crystal; symmetry; system; method; remark; result; experiment
PbHgSe₂; -; 2D slab; PBEsol; doubtful; valence band maximum below the vacuum level 5.74 eV; -
Li6SiWSe8; P-42m; -; PBE; -; theoretical band-gap energy 0.00 eV; -
tetragonal diiron arsenide; -; (001) biaxial strain, ε = +1.5%; r2SCAN; -; net magnetization 1.73 Bohr magnetons per atom; -
ReMn₂Cu₃Al₆; C2/m; -; PBE; -; cell volume per atom 13.5 A^3/atom; -
ZnSiN2; R3m; at 5 GPa; LDA; -; hole effective mass m_h* harmonically averaged over directions 0.673 m_e; -
WS2; P63mc; -; rev-vdW-DF2; -; near-Fermi-level density of states (DOS, window half-width ≈ 0.2 eV) 0.361 states/eV per atom; -
WTa₃Si₂Ge₂; Pm; -; vdW-DF-cx; -; near-Fermi-level density of states (DOS, window half-width ≈ 0.2 eV) 0.446 states/eV per atom; -
HfWV₂O₈; Cmmm; antiferromagnetic order between adjacent (001) planes; LDA; doubtful: it includes the strain energy of another functional's geometry; energy relative to the ferromagnetically initialized configuration 88.06 meV per V atom; -
In₄AlGaAs₂Sb₄; Cm; -; PBEsol; -; cell volume per atom 30.4 A^3/atom; -
β-beryllium oxide; -; (001) biaxial strain, ε = -1%; PBEsol; without LO-TO splitting; highest-frequency Γ mode without LO–TO splitting 971 cm-1; unstrained BeO (bromellite, P63mc): highest zone-centre phonon = 1097 cm⁻¹ (Raman)
Sr₃ZrTi₂O₉; P4/mmm; -; PBEsol; -; theoretical E_g (direct) 2.015 eV; -
WSSe; P-6m2; P = 3 GPa; PBE+D3(BJ); -; "minimum optical phonon frequency ω_min at the Γ point (imaginary modes negative) 24.77 cm-1; ε_∞ (isotropic average) 13.18; directionally averaged long-wavelength refractive index 3.631"; -
La₂ScTiO₆; P4/mmm; -; PBE; -; "near-Fermi-level density of states (DOS, window half-width ≈ 0.2 eV) 0.485 states/eV per atom; spin polarisation of the electronic states near the Fermi level 20.77 %"; -
Co₂InSb; P2₁; -; LDA; doubtful: the average over energy may be far from the value at the Fermi level itself, and can even change the other way; near-Fermi-level density of states (DOS, window half-width ≈ 0.2 eV) 0.629 states/eV per atom; -
tetragonal lead titanate; -; uniaxial [001] strain of +1%; GW (G₀W₀@PBE); -; theoretical E_g (direct) 3.976 eV; -
FeCoPdAu; Pmmm; -; PBEsol; -; net magnetization 1.27 Bohr magnetons per atom; -
BaHgSe2; R-3m; -; PBEsol; -; minimum optical phonon frequency ω_min at the Γ point (imaginary modes negative) 51.23 cm-1; -
Na; Im-3m; at 2 GPa; PW91; -; "near-Fermi-level density of states (DOS, window half-width ≈ 0.2 eV) 0.401 states/eV per atom; mean Fermi speed 11.56 10⁵ m/s; Drude ħω_p (rms average over x, y and z) 6.652 eV; (ρλ)_avg over directions 12.40 10⁻¹⁶ Ω m²"; Na (Im-3m) at ambient pressure: plasma energy = 5.91 eV (from optical plasma edge, core polarisation neglected)
hafnium germanate; Cmmm; -; LDA; without LO-TO splitting; highest-frequency Γ mode without LO–TO splitting 820 cm-1; -
wurtzite aluminum arsenide; P6₃mc; -; r2SCAN+D3(BJ); -; "single-crystal elastic constant C33 164.8 GPa; single-crystal elastic constant C44 35.58 GPa; isotropic Poisson ratio (VRH) 0.266; empirically predicted hardness H_V 6.591 GPa; aggregate compressional wave velocity V_P 6.051 km s⁻¹; S-wave velocity of the polycrystalline material 3.418 km s⁻¹"; "AlAs (F-43m): longitudinal speed of sound = 5.7 km/s (approximate, derived from GaAs/AlAs superlattice line frequencies with elastic model, along growth axis, Raman folded acoustic phonons); AlAs (zincblende, F-43m): Poisson's ratio = 0.3, Vickers hardness = 5 GPa"
YIn₃N₄; Cmmm; (100) biaxial strain, ε = -1.5%; PBE; -; "longest center-to-vertex distance in the N coordination polyhedron 2.386 angstrom; lattice strain Δd/d_0 of the (100) planes 1.054 %"; -
Mg5S2Se2Te; Imm2; -; LDA; -; heat of formation -1.27 eV/atom; -
YScTa₂O₈; P2; uniaxial [010] strain of -1%; PBEsol; -; theoretical E_g (direct) 4.197 eV; -
LaAgZnAs2; P3m1; -; PBE; without LO-TO splitting; highest-frequency Γ mode without LO–TO splitting 182 cm-1; -
Sn₂GeSiO₈; Cmmm; uniaxial [010] strain of -3%; rigid-ion Morse (force field); -; cell volume per atom 10.1 A^3/atom; -
MgHf₂O₅; Cmcm; (010) biaxial strain, ε = -0.5%; PBEsol; -; theoretical E_g (direct) 4.810 eV; -
HfTi₃O₈; P2; uniaxial [001] strain of -1%; MACE-MPA-0 (machine-learned potential); -; "elastic strain energy 0.812 meV atom⁻¹; uniaxial stress (tension positive) -2.360 GPa"; -
Ni₂CuPb; P3m1; -; r2SCAN; -; heat of formation 0.22 eV/atom; -
PZT 50/50; I4mm; uniaxial [001] strain of +2.4%; PBEsol; -; "elastic strain energy 1.352 meV atom⁻¹; uniaxial stress (tension positive) 1.407 GPa"; -
SnGe₇Se₅Te₃; Pm; -; rev-vdW-DF2; -; theoretical E_g (direct) 0.600 eV; -
Ba₂SrO₃; P-3m1; -; TPSS; -; hole effective mass m_h* harmonically averaged over directions 1.601 m_e; -
CdHgZnTe₃; P3m1; -; PBEsol; -; minimum optical phonon frequency ω_min at the Γ point (imaginary modes negative) 23.08 cm-1; -